DFT results

## FeSi-type osmium monosilicide
the study of doping limits (r2SCAN, against HSE06's band edges) results
p-type doping limit above the VBM: -0.85 eV
n-type doping limit below the conduction band minimum: 0.36 eV

## ReNb7Ta7IrO40 (P1)
r2SCANh results
average volume per atom: 17.6 A^3/atom

## PtZn2O4 (Cm)
r²SCAN results
decomposition energy ΔEd (compound minus competing phases): 15 meV per atom

## Co3Ni (Pmma), (100) surface, slab: large
r²SCAN results
H2O adsorption energy (r2SCAN): -0.43 eV
NH3 adsorption energy (r2SCAN): -0.84 eV
ΔEad(H2O) − ΔEad(NH3) from DFT with r²SCAN: 0.41 eV

## CuHoO2 (P2_1/c)
r2SCANh results
remark: 4f levels left out
computed band gap: 2.57 eV

## Mg3Ba2F10 (C2/m)
r²SCAN results
magnetization M: 0.00 μB/atom

## GdHf16VC9N36 (Cm)
r²SCAN results
ΔEf: -1.25 eV atom⁻¹

## Tl2VO8As (I-4)
r2SCAN+rVV10 results
ΔEf: -1.53 eV atom⁻¹

## Zr4BC (Imma)
r²SCAN results
average volume per atom: 18.2 A^3/atom

## BiAgRaTe3 (Cmcm)
HSE results
computed minimum vertical gap between the valence and conduction bands: 1.74 eV
computed Eg (with SOC): 0.52 eV

## TlCd7P16 (P1)
r2SCANh results
average volume per atom: 23.6 A^3/atom

## Nb2Ti2NaN5 (C2/m)
r²SCAN results
B0: 268 GPa

## Al6Y2Ca (I4_1/amd)
r²SCAN results
ΔEf: -0.50 eV atom⁻¹

## TaReO6 (Pc)
r²SCAN results
average volume per atom: 13.6 A^3/atom

## PdTeSe (P3m1)
r2SCAN+rVV10 results
sliding barrier ΔE_slide: 15.31 meV/Å²
sliding energy barrier (higher value if there are two interlayer gaps): 15.31 meV/Å²

## SO3 (P212121), (101) surface
r²SCAN results
ionisation energy: 9.82 eV

## Sr2Pb2TeSe3 (I4/mmm)
r2SCAN+rVV10 results
computed minimum vertical gap between the valence and conduction bands: 1.01 eV

## Co3FeLa4Si4 (P-42m)
r²SCAN results
ΔEf: -0.60 eV atom⁻¹

## CuLa2N3 (Immm)
r2SCAN+rVV10 results
max. atomic moment: 0.15 μ_B
magnetization: 0.04 T
abs(P(EF)): 75 %
energy change from FM to the most stable non-FM ordering: 10.1 meV per magnetic atom

## Cu2Si7O15 (P2_1)
HSEsol results
computed minimum vertical gap between the valence and conduction bands: 3.36 eV
ρ_calc: 3.07 g/cm^3
decomposition energy ΔEd (compound minus competing phases): 32 meV per atom

## (11-20) SrLiAs surface (P6_3/mmc)
r2SCAN+rVV10 results
surface formation energy: 0.83 J/m2

## (011) Co8Nb5Ti3Li3Si8 surface (Amm2), no spin
r²SCAN results
remark: may be polar
surface formation energy: 2.48 J/m2

## Sc4Sr3O9 (R3)
r2SCAN, an upper bound results
E_nonpolar − E_polar: 4.4 meV per atom
polarization switching barrier: 4.4 meV per atom

## MoCsSb (P6_3/m)
HSE results
computed minimum vertical gap between the valence and conduction bands: 0.41 eV